Calculated properties

With transition-state theory on rev-vdW-DF2//r2SCAN+rVV10, we obtain for MoOCl4 adsorbed on bare amorphous HfO2 (1.19 nm² cell, gas at 10 Pa) (remark: this method missed its lab check on desorption; one patch of a glass that a learned potential made; the adsorbed molecule has a nearly broken bond) a log₁₀ of the equilibrium fractional surface coverage of the undissociated molecule at 250 °C, reactions excluded of 0.0. With r²SCAN, we obtain for an O atom (bonded to 3 Ga at 1.84 to 1.99 Å) in amorphous 2:2:1 indium-gallium-zinc oxide (non-defective cell, melt-quench realization 5) (remark: such values missed their lab check; a learned potential made the glass) a ¹⁷O quadrupolar coupling constant C_Q of 5.38 MHz and a quadrupolar asymmetry of 0.53. Calculations on a complex of the hydrogen interstitial and a phosphorus-on-silicon substitution in sinoite (disilicon dinitride oxide) (charge -1, spin 1/2, about C1 symmetry, nucleus: Si with 1 O at 1.62 Å and 3 N at 1.73 to 1.74 Å, 3.11 Å from the atom with the most spin) with r2SCAN on HSE06 geometries (remark: this charge is never the stable one) yield a Voronoi atomic spin population ρ of 0.007 electrons. With LAK on r2SCAN geometries, we obtain for an O atom (bonded to 1 In and 2 Ga; to 1 In, 2 Ga and 1 Zn without the defect; 2.96 Å from the defect) at an O vacancy (charge 0; the missing O was bonded to 1 In, 1 Ga and 1 Zn; nearest metals Zn at 1.7 Å, Ga at 1.7 Å, In at 2.5 Å, Ga at 2.6 Å and In at 2.9 Å) in non-crystalline InGaZnO4 (remark: such values missed their lab check; a learned potential made the glass; includes a lasting rearrangement of the glass) a ¹⁷O quadrupolar coupling constant C_Q of 3.66 MHz. Calculations on NH3* + F* → NH2* + HF* on the N-terminated ε-TaN(10-11) surface with r2SCAN+rVV10//rev-vdW-DF2 (remark: the same calculation in rev-vdW-DF2 missed its lab check; the saddle has no imaginary mode on a rigid slab; a reactant or product has no intact minimum) yield an activation energy relative to the separately adsorbed reactants of 2.13 eV. Calculations on solid Zn(tmeda)(C3H9SeSi)2 (C3H9SeSi has SMILES C[Si](C)(C)[Se-]) (molecular crystal, P21/c, Z = 4 (primitive cell), ordered model of the disordered structure) with rev-vdW-DF2 (remark: this method missed its lab check on differences between like compounds; this functional's sublimation energies depend on the pseudopotentials) yield a magnitude of the static lattice energy (vibrations neglected) of 139.5 kJ/mol, a subl. enthalpy (298 K, ΔE_static − 2RT approximation) of 134.6 kJ/mol, an E(unrelaxed isolated molecule) − E(crystal per molecule) of 147.5 kJ/mol and a conformational energy change from the in-crystal to the relaxed gas-phase geometry of -7.9 kJ/mol. With r2SCAN+rVV10, we obtain for the etch step (*O)2Si(OH)2 + HF(g) → (*O)SiF(OH)2 + *OH (HF breaking the Si-O back bond; once the site has reacted with 1 H2O) on α-cristobalite SiO2 cut along the (101) plane and hydroxylated to 4.9 Q³ Si–OH groups per nm² (1.63 nm² slab model) a slab valence band maximum (VBM) including surface states, relative to vacuum, before reaction of -8.41 eV, a vacuum-aligned LUMO level of the starting slab of -1.82 eV and a dipole change Δμ per cell along the outward surface normal (TS minus starting surface) of 0.11 e Å. With DD-RSH-CAM, we obtain for a hydrogen-on-antimony substitution in GaSb (gallium antimonide) (remark: a further charge may be stable) a lowest stable charge state of -2 e. Calculations on an indium-on-zinc substitution in ZnO (zinc oxide) (charge +1, defect conc. 1E20 cm-3, w/o free-carrier scattering) with PBEsol (partly with r2SCAN force constants) + T-matrix and Boltzmann transport (remark: the same calculation in r2SCAN missed its lab check on dopants that give free carriers; the defect's scattering is probably a little low) yield a κ_lat perpendicular to c at 300 K of 35.1 W/(m K) and a lattice contribution to the thermal conductivity in the c direction at 300 K of 37.3 W/(m K). Calculations on BF* + H* → HF* + B* on Ru(0001) with harmonic transition-state theory on r2SCAN+rVV10//rev-vdW-DF2 (remark: the same calculation in rev-vdW-DF2 missed its lab check on barriers) yield a log10 k_fwd (s⁻¹ per site, unit coverages) at 200 °C of -14.2, a log10 k_fwd (s⁻¹ per site, unit coverages) at 300 °C of -9.4, a log10 k_fwd (s⁻¹ per site, unit coverages) at 400 °C of -6.0 and a log10 of the reverse reaction rate per site in s⁻¹ at unit coverages and 300 °C of 8.6. With r2SCAN+rVV10, we obtain for a shorted capacitor of wurtzite Al0.75Sc0.25N (0001) between Hf(0001) electrodes (8 cation planes thick, ordered alloy with zigzag chains of the rarer cation, hcp Hf strained to fit the film, single domain) (remark: not checked against measurements) an avg. out-of-plane polar cation–anion offset (bulk) of 0.55 Å. With TASK on r2SCAN geometries, we obtain for the P63mc phase of ZnO incorporating 1.2×10²¹ Br atoms per cm³ in place of 2.78% of its O atoms (periodically doped with neutral impurities, r2SCAN cell parameters from before doping, excluding SOC) (remark: not checked against measurements) a Fermi energy measured from the bottom of the conduction band of 1.136 eV.